- otherwise bare Si(001)-(2×1), reaction PH2* → PH* + H* (decomposition of an adsorbed fragment; the group's H moves to a surface Si atom that is three or more bonds from its site, and its P atom bonds to a surface Si atom that is bonded to its site) at neighbouring atoms of two dimers in one row (Si-PH2 and Si-H), A = 2.36 nm² per surface cell: transition-state theory on HSE06-D3(BJ)//r2SCAN+rVV10 (remark: r2SCAN+rVV10 missed its lab check on barriers; a state with two lone dangling bonds may have a lower, spin-polarized form; the reference surface isn't in its lowest form) log k (base 10, s⁻¹), 400 °C 6.5, log k (base 10, s⁻¹), 600 °C 7.8, log k (base 10, s⁻¹), 800 °C 8.6, log k (base 10, s⁻¹), 1000 °C 9.1
- clean Cu(111), reaction BuCCH → C6H9* + H* (by C-H scission; BuCCH = 1-hexyne), surface cell area 0.88 nm², p = 10 Pa: transition-state theory on optB88-vdW//r2SCAN+rVV10 (remark: r2SCAN+rVV10 missed its lab check on sticking probabilities; assumes that the H is carried off) log10 of the net rate per site in s⁻¹ at 150 °C, ignoring competing reactions -3.4, log10 of the net rate per site in s⁻¹ at 250 °C, ignoring competing reactions -0.7, log10 of the net rate per site in s⁻¹ at 350 °C, ignoring competing reactions -0.6, log10 of the net rate per site in s⁻¹ at 450 °C, ignoring competing reactions -0.5
- gaseous sulfur tetrafluoride (SF4), S atom (bonded to 4 F), isolated molecular species: r2SCAN ΔSCF on r2SCAN+rVV10 geometries sulfur 2p3/2 ionisation energy referred to the vacuum level and calibrated against one measured line 177.40 eV, shift in S 2p3/2 core ionisation energy relative to sulfur attached to 2 H in H2S gas 7.20 eV, S 2p3/2 initial-state shift vs. S bound to 2 H in H2S(g) 7.00 eV, final-state term of ΔBE(S 2p3/2) vs. gas-phase H2S (reference S bonded to 2 H) 0.20 eV
- gaseous SeBr⁺, triplet, cation of: selenium monobromide: ωB97X-D3(BJ) Se–Br distance 2.158 angstrom
- bare W(110), surface W atom (bonded to 10 W, and to O of the adsorbate; level with the adsorbate-free surface's top heavy atom; one of 3 alike) beside intact adsorbed HCOOH, coverage 0.88 per nm²: r2SCAN ΔSCF on r2SCAN+rVV10 geometries (remark: its lab check passed, but had no case like this) W 4f7/2 BE (vs. EF, one-point calibration to experiment) 31.38 eV, EB(W 4f7/2) − EB(substrate W 4f7/2) -0.01 eV, initial-state contribution to the W 4f7/2 core-level shift relative to the substrate peak 0.17 eV, screening component of the substrate-referenced tungsten 4f7/2 binding-energy shift -0.18 eV
- the second transition state in the aqueous cleavage of the Si-C bond of Si(CH2SiH3)F2-CH2SiH3 (a cluster model of SiC or SiCO) by HF, 3 further explicit waters, etchant at 1 mol/L, associative path; at this point: Si-C breaks and 2 H transfers: B3LYP-D4/C-PCM Si–C distance to the leaving group 2.022 angstrom, magnitude of the imaginary vibrational frequency 1241 1/cm
- carbon-doped HfO2 in the polar Pca2_1 phase, C on 3.12% of cation sites, fully relaxed, single Hf31CO64 SQS: LDA average clamped static dielectric constant 20.4, clamped static relative permittivity along a (long axis) 18.6, static dielectric constant along b at fixed strain 21.6, static dielectric constant along the polar c axis at fixed strain 20.9
- Al3Sc [Pm-3m], Al interstitial: r2SCAN (remark: not checked against measurements) effective defect formation energy in the stoichiometric compound at 300 °C 3.09 eV
- amorphous InGaZnO4, Zn atom (with a share of the trapped electrons; neighbours O at 2.02, 2.05 and 2.09 Å; nearest metal Ga at 2.38 Å; 1.51 Å from the defect) at an O vacancy (charge 0; the missing O was bonded to 1 In, 1 Ga and 2 Zn; nearest metals Zn at 1.5 Å, Ga at 2.0 Å, Zn at 2.3 Å, In at 2.9 Å and Ga at 3.3 Å): r2SCAN (remark: such values missed their lab check; a learned potential made the glass; the sign means little, as η is near 1) zinc-67 quadrupolar coupling C_Q 19.8 MHz, EFG asymmetry parameter η 0.84
- hydroxylated monoclinic HfO2(-111), with 2.3 terminal OH and 2.3 bridging OH per nm², after replacing 0.8 OH per nm² by F, reaction OH(surface) + 1/2 F2(g) → F(surface) + 1/2 O2(g) + 1/2 H2(g), 1.31 nm² cell: r2SCAN+rVV10 (remark: not checked against measurements) coverage-averaged reaction energy, 0 → this coverage -0.92 eV
- L12 ZrRh3 [Pm-3m], r2SCAN structure: r2SCAN+SOC + Boltzmann transport with a constant mean free path (remark: the same calculation in r2SCAN missed its lab check) weak-field ordinary Hall coefficient at 295 K 1.21 ×10⁻¹⁰ m³/C
- amorphous In-Ga-Zn oxide (In:Ga:Zn = 3:1:2), Zn atom (neighbours O at 1.89, 1.98 and 2.01 Å; H at 1.72 Å; nearest metal Ga at 3.12 Å; 1.72 Å from the defect) at an O vacancy holding two H (charge 0; as two H on metals; the missing O was bonded to 1 In, 1 Ga and 2 Zn; nearest metals Zn at 1.9 Å, Ga at 1.9 Å, Zn at 2.2 Å, In at 2.8 Å and Ga at 3.4 Å): LAK on r2SCAN geometries (remark: such values missed their lab check; a learned potential made the glass; the sign means little, as η is near 1) zinc-67 quadrupolar coupling C_Q 16.5 MHz, EFG asymmetry parameter η 0.99
- amorphous Ga-Zn-O with Ga:Zn = 1:1, O atom (bonded to 2 Ga and 1 Zn at 1.85 to 1.95 Å) (the lower in coupling of 2 such), defect-free, melt-quenched sample 1: HSE06 on r2SCAN geometries (remark: such values missed their lab check; a learned potential made the glass) ¹⁷O quadrupole coupling constant (C_Q) -3.22 MHz
- MoOCl4 on Cl/Mo(110) at an Cl precoverage of 8.0 atoms/nm², in-plane cell area 1.12 nm²: r2SCAN+rVV10//rev-vdW-DF2 (remark: the same calculation in rev-vdW-DF2 missed its lab check on clean surfaces; the layer rearranges into a higher form than its reference, and a lower one may exist; an adsorbed state may be short-lived) adsorption energy ΔE_ads (exothermic negative) -2.03 eV
- clean Ru(0001), reaction [C2H3O2]* + MoO2Cl2 → Cl* + [C2H3O2]MoO2Cl* at a full inhibitor layer of acetic acid (bound by AcOH → C2H3O2* + ½ H2; 7.6 per nm²), A = 1.57 nm² per cell: rev-vdW-DF2//r2SCAN+rVV10 (remark: not checked against measurements; a lower path may exist; an unconfirmed saddle; the adsorbed precursor is ionized, so this holds only at about one per cell) activation energy from the adsorbed state 1.77 eV
- F on O's site in amorphous In-Ga-Zn oxide (In:Ga:Zn = 2:1:1), at an O site originally bonded to In at 2.02 Å, In at 2.06 Å, In at 2.12 Å, Fermi level at the conduction band minimum, against ½F2 and ½O2: DD-PBE0 (remark: a learned potential made the glass; not checked against measurements; one site in one model; the ion has left its site, so it's more like an interstitial near a neutral vacancy) energy of formation for charge state -1 -0.52 eV
- gaseous SnI⁻, triplet, anion of: tin monoiodide: r2SCAN-D4//ωB97X-D3(BJ) (remark: the singlet is spin-contaminated, so the true gap is probably about twice this) relative electronic energy of the singlet (triplet = 0) 0.20 eV
- ZnSe [F-43m], antiphase domain boundary on (110), with in-plane displacement from the ideal configuration, normal strain ε⊥ = +3%, including work against constant σ⊥, fault repeat distance 31 Å: HSE06 on r2SCAN geometries (remark: not checked against measurements) calculated bandgap narrowing 1.114 eV, VBM shift relative to the perfect crystal 0.753 eV, conduction-band-edge shift with respect to the defect-free crystal, ΔE_CBM -0.360 eV, calculated band gap of the unfaulted crystal 2.212 eV
- amorphous SiO2 film surface with an areal OH density of 4.1/nm², reaction Mo(CO)6 → Mo(CO)5* + CO at a full inhibitor layer of CF3COOH (bound by CF3COOH + OH* → C2O2F3* + H2O; 3.4 per nm²), less one molecule per cell,, surface cell area 1.45 nm², p = 10 Pa: transition-state theory on optB88-vdW//r2SCAN+rVV10 (remark: not checked against measurements; one patch of a glass that a learned potential made; the slab has a lower form; with estimated vibrations) log10 of the net rate per site in s⁻¹ at 150 °C, ignoring competing reactions -7.6, log10 of the net rate per site in s⁻¹ at 250 °C, ignoring competing reactions -6.2, log10 of the net rate per site in s⁻¹ at 350 °C, ignoring competing reactions -5.2
- fluorinated wurtzite ZnO(10-10) with 11.9 F/nm², ligand transfer F* + Sn(acac)2 → acac* + SnF(acac), which hands acac to a top Zn atom (originally bonded to 4 F and 1 O), surface area of 1.34 nm² per cell: rev-vdW-DF2//r2SCAN+rVV10 (remark: not checked against measurements; the product has a lower form; the surface is metastable, as it has a lower form) overall reaction energy, separated reactants to separated products -0.21 eV, E_des of the gaseous product 1.58 eV
- copper impurity at the CSL Σ5 (310)[001] symmetric tilt boundary in fcc rhodium, replacing rhodium 2.3 Å from the grain-boundary plane, one solute atom for every 0.91 nm²: r2SCAN (remark: this method missed its lab check) ΔE_seg (bulk Rh substitutional reference, negative = exothermic segregation) -0.04 eV
- a-Si3N4 surface model with 4.3 NH2 sites and 4.3 NH sites per nm², etch step (*N)2Si(OH)2 + H2O(g) → (*N)Si(OH)3 + *NH (H2O breaking the Si-N back bond; once the site has reacted with 1 H2O), fourfold-coordinated Si, initially 1.63/1.66 Å from its O neighbors and 1.75/1.79 Å from its N neighbors, 1.75 Å bond dissociates, 1.16 nm² simulation cell: HSE06-D3(BJ)//r2SCAN+rVV10 (remark: r2SCAN+rVV10 missed its lab check on barriers; its edge-sharing tetrahedra may be unusually reactive; one patch of a glass that a learned potential made; one site of one small amorphous model; the surface is metastable, as it has a lower form) activation barrier relative to the adsorbed reactants 1.87 eV, saddle-point energy relative to the separated-reactant asymptote 1.30 eV, Ea (reverse) 1.20 eV
- amorphous Al2O3 film surface with an areal OH density of 7.2/nm², reaction Mo(CO)6 → Mo(CO)5* + CO at a full inhibitor layer of hexafluoroacetylacetone (enol) (bound by Hhfac + OH* → C5HO2F6* + H2O; 2.7 per nm²), less one molecule per cell,, surface cell area 1.11 nm², p = 10 Pa: transition-state theory on rev-vdW-DF2//r2SCAN+rVV10 (remark: not checked against measurements; an unconfirmed saddle; one patch of a glass that a learned potential made; the slab has a lower form; with estimated vibrations) log10 of the net rate per site in s⁻¹ at 150 °C, ignoring competing reactions -22.3, log10 of the net rate per site in s⁻¹ at 250 °C, ignoring competing reactions -18.1, log10 of the net rate per site in s⁻¹ at 350 °C, ignoring competing reactions -15.2
- wurtzite GaN with Lu on 8.33% of the cation sites, (0001) film at 0% biaxial strain, one quasi-random Ga44Lu4N48 cell: LDA (remark: the same calculation in r2SCAN+rVV10 missed its lab check) εxx^∞ (x ⊥ c) 5.83, εzz^∞ (z ∥ c) 6.00